Computed values

Compound; Space group; System; Method; Remark; Result
SnSi5C6; R3; +1.6% biaxial strain parallel to (0001); revTPSS; -; harmonic mean of the directional hole effective masses 0.592 m0
ordered YSc0.5In0.5N2; P2/m; -0.8% biaxial strain parallel to (001); DFT-PBEsol; -; "harmonic mean of the directional hole effective masses 0.416 m0; E_strain 2.236 meV per atom; mean in-plane stress (negative in compression) -3.270 GPa"
Li3Te4TaO12; P1; -; GLLB-SC; -; harmonic mean of the directional hole effective masses 2.992 m0
cubic Li3Bi; Fm-3m; +2.4% biaxial strain in the (001) plane; DFT (r2SCAN); -; "harmonic mean of the directional hole effective masses 0.200 m0; E_strain 2.378 meV per atom; mean in-plane stress (negative in compression) 0.863 GPa"
ordered Mg0.875Zn0.125O; P2/m; at 1.5 GPa; DFT-PBE; -; harmonic mean of the directional hole effective masses 2.485 m0
ZnSiN2; R3m; -; DFT (r2SCAN); -; harmonic mean of the directional hole effective masses 0.665 m0
Al2GaN3; Immm; uniaxial strain ∥ [100]: +1.6%, transverse dimensions constant; DFT-PBEsol; doubtful; harmonic mean of the directional hole effective masses 0.741 m0
ordered GaTe0.25Se0.5S0.25; P3m1; -; PBEsol+D3(BJ); -; harmonic mean of the directional hole effective masses 0.269 m0
AlScLa2O6; R-3; -; DFT (r2SCAN); doubtful; harmonic mean of the directional hole effective masses 1.043 m0
Mg2Zn2S3Se; Amm2; -2% biaxial strain in the (100) plane; PW91; -; harmonic mean of the directional hole effective masses 0.534 m0
Ga3Fe; P4_2/mnm; -; DFT-PBEsol; -; harmonic mean of the directional hole effective masses 1.200 m0
low quartz (SiO2); -; -0.5% biaxial strain parallel to (0001); DFT (r2SCAN); doubtful: the differences between the cells may be largely numerical noise or rounding; harmonic mean of the directional hole effective masses 3.229 m0
ordered Cd0.4Zn0.6Se0.8Te0.2; Imm2; -; r2SCAN+D4; doubtful; harmonic mean of the directional hole effective masses 0.296 m0
ordered W0.5Mo0.5Te2; -; nanosheet, uniaxial strain of +6% parallel to the shortest primitive vector; GLLB-SC; -; harmonic mean of the directional hole effective masses 0.466 m0
TaBiSn2O6; Pmm2; -; rev-vdW-DF2; doubtful; harmonic mean of the directional hole effective masses 2.090 m0
ScH2F; P4/mmm; -; AM05; -; "harmonic mean of the directional hole effective masses 0.643 m0; isotropic shear modulus μ (Hill approximation) 20.63 GPa; VRH Young's modulus 55.10 GPa; C11 113.9 GPa; C12 4.93 GPa"